First-principles data

At the DFT-r2SCAN level, the (221) face of B2 TiCo shows a surface energy per unit area of 2.6 J/m². According to DFT-r2SCAN, the (112) face of tetragonal Mn₂Fe₅Al (space group P4/mmm, tetragonal) has a surface energy per unit area of 2.2 J/m². According to DFT-r2SCAN, the (130) face of orthorhombic CeSiO (space group Cmcm, orthorhombic) has a surface energy per unit area of 0.6 J/m². At the DFT-r2SCAN level, the (102) face of tetragonal LaNiGeH (space group P4/nmm, tetragonal) (no spin) shows a surface energy per unit area of 1.0 J/m². At the r2SCAN+rVV10 level, the (10-10) face of rhombohedral Cs₄CaI₆ (space group R-3c, rhombohedral) shows a surface energy per unit area of 0.2 J/m². According to r2SCAN+rVV10, the (211) face of tetragonal InSn₂Sb (space group I-42d, tetragonal) has a surface energy per unit area of 0.6 J/m². According to DFT-r2SCAN, the (331) face of luzonite-type In₀.₇₅Ga₀.₂₅As (space group P-43m, cubic) has a surface energy per unit area of 0.8 J/m². According to DFT-r2SCAN, the (210) face of B20 cobalt monogermanide (no spin) has a surface energy per unit area of 1.4 J/m². According to DFT-r2SCAN, the (11-1) surface of Bi12CuIn3O28 (space group C2) has a surface energy per unit area of 0.6 J/m². According to DFT-PBEsol, the (20-21) face of hexagonal V₃GaC₂ (space group P6₃/mmc, hexagonal) has a surface energy per unit area of 2.4 J/m². At the DFT-r2SCAN level, the (101) face of monoclinic Cd₁₁Ga(CN₂)₁₂ (space group C2/m, monoclinic) shows a surface energy per unit area of 0.3 J/m². At the DFT-r2SCAN level, the (10-11) face of hexagonal Hf₃Os₃GeAs₂ (space group P-62m, hexagonal) shows a surface energy per unit area of 1.8 J/m².